DFT results

| Crystal | System | Functional | Remark | Result |
|---|---|---|---|---|
| a-SiO2 with an OH site density of 4.1 sites/nm² | reaction C4H7O2* + H* → C3H8 + CO2* at a full inhibitor layer of butanoic acid (bound by nPrCOOH + OH* → C4H7O2* + H2O; 3.4 per nm²), 1.45 nm² periodic slab model | r2SCAN+rVV10 | one patch of a glass that a learned potential made; the slab has a lower form | net Bader charge of the reacting O atom at the TS -1.52 e; net Bader charge of the reacting H atom at the TS 0.30 e |
| InGaZnO4 (amorphous, low density, 5.24 g/cm³) | H atom (of a hydroxyl; nearest O at 0.964 and 2.40 Å; its O has In at 2.11 Å (which has 4 O), In at 2.13 Å (5 O)) at an O vacancy holding two H (charge +2; as one H on metal and a hydroxyl; the missing O was bonded to 2 In and 2 Zn; nearest metals In at 2.0 Å, In at 2.2 Å, Zn at 2.2 Å, Zn at 2.3 Å and Ga at 3.4 Å) | HSE06 on r2SCAN geometries | such values missed their lab check, which had only other elements; a learned potential made the glass | ²H quadrupolar coupling constant (C_Q) 0.312 MHz; asymmetry ηQ of the quadrupole coupling tensor 0.03 |